Compound & Space group & Functional & Result & expt. \\
\hline
PbSnS$_{2}$ & #26 & HSE06 & calculated band gap E$_{g}$ 1.18 eV & PbSnS2 (Pnma): optical gap 1.05 eV \\
Cs$_{8}$I$_{4}$Cl$_{3}$F & #166 & r2SCAN+rVV10 & volume per atom 45.9 Å³ per atom & - \\
YMg$_{5}$Rh$_{2}$ & #71 & r2SCAN & incompressibility 66 GPa & - \\
BaCaAg3 & Cmcm & r2SCAN & ε$_{2}$ at 3 eV excluding the intraband (Drude) term 3.8; ε$_{2}$ at 5 eV excluding the intraband (Drude) term 3.3 & - \\
FePd$_{3}$Sb$_{8}$ & #148 & r2SCAN & highest spin moment in any atom-centred sphere 2.39 μB & - \\
NaTlUCl$_{6}$ & #163 & HSE06 & calculated E$_{g}$ (direct) 3.27 eV & - \\
CuNpBr$_{6}$ & #5 & r2SCAN+rVV10 & m$_{e}$* (3° from [001]) 4.1 m_e; effective mass of electrons along the crystallographic b axis 19 m_e; CB effective mass m$_{e}$* at 3° from the a* direction 30 m_e & - \\
LaNiIrAs2 & P4/nmm & HSE06 & calculated electronic band gap E$_{g}$ with SOC included 0.00 eV & - \\
Gd$_{2}$Ag & #139 & r2SCAN & ρλ along the worst axis 30.9 ×10⁻¹⁶ Ω m²; spin polarisation of the current -32 % & - \\
LaTeI & #59 & r2SCAN+rVV10 shifted to the HSE06 gap & calculated E$_{onset}$ − E$_{g}$ 0.30 eV; lowest photon energy with direct absorption coefficient α$_{dir}$ ≥ 10 μm⁻¹ 3.02 eV; α$_{dir}$(589 nm) 0.00 per μm; maximum theoretical PV efficiency for a 0.5-micrometer-thick absorber (direct absorption only) 5.8 % & - \\
BiCuOSe & #129 & r2SCAN + spin-orbit coupling & spin splitting ΔE$_{VB}$ 0.00 meV; valence-band spin-splitting coefficient α 0.00 eV Å; CB spin splitting 0.00 meV; spin-splitting parameter α of the conduction band 0.00 eV Å & - \\
C$_{14}$H$_{8}$CuN$_{8}$ & #9 & r2SCAN+rVV10 shifted to the HSE06 gap & refractive index in the long-wavelength limit 1.79; clamped-ion dielectric permittivity ε(∞) 3.20; index of refraction n for 589 nm light 1.83; long-wavelength birefringence 0.403; optical birefringence at 589 nm 0.436; Abbe number 29 & - \\
CaMn$_{3}$V$_{4}$O$_{12}$ & #12 & r2SCAN+U & number of electrons in occupied 3d states per Mn atom 5.0; centroid of the occupied Mn 3d PDOS (E$_{F}$ = 0) -4.82 eV; number of electrons in occupied 3d states per V atom 3.1; centroid of the occupied V 3d PDOS (E$_{F}$ = 0) -3.52 eV; number of electrons in occupied 2p states per O atom 5.0; centroid of the occupied O 2p PDOS (E$_{F}$ = 0) -4.81 eV & - \\
K$_{3}$Y(BO$_{3}$)$_{2}$ & #58 & r2SCAN shifted to the HSE06 gap & refractive index in the long-wavelength limit 1.62; clamped-ion dielectric permittivity ε(∞) 2.64; index of refraction n for 589 nm light 1.64; long-wavelength birefringence 0.035; optical birefringence at 589 nm 0.036; Abbe number 57 & - \\
Sc$_{4}$NiRu$_{2}$In & #166 & r2SCAN & number of electrons in occupied 3d states per Sc atom 1.8; centroid of the occupied Sc 3d PDOS (E$_{F}$ = 0) -2.03 eV; number of electrons in occupied 3d states per Ni atom 8.8; centroid of the occupied Ni 3d PDOS (E$_{F}$ = 0) -2.07 eV; number of electrons in occupied 4d states per Ru atom 7.5; centroid of the occupied Ru 4d PDOS (E$_{F}$ = 0) -2.06 eV & - \\
Fr$_{2}$BaNb$_{2}$O$_{7}$ & #12 & r2SCAN & electric field gradient (EFG) V$_{zz}$ at francium nuclei 20.6 ×10²¹ V/m²; asymmetry parameter η of the Fr EFG tensor 0.02; electric field gradient (EFG) V$_{zz}$ at barium nuclei 1.55 ×10²¹ V/m²; asymmetry parameter η of the Ba EFG tensor 0.14; size of the Ba NMR quadrupolar coupling C$_{Q}$ 8.84 MHz; highest nuclear quadrupole resonance frequency of barium 4.43 MHz & - \\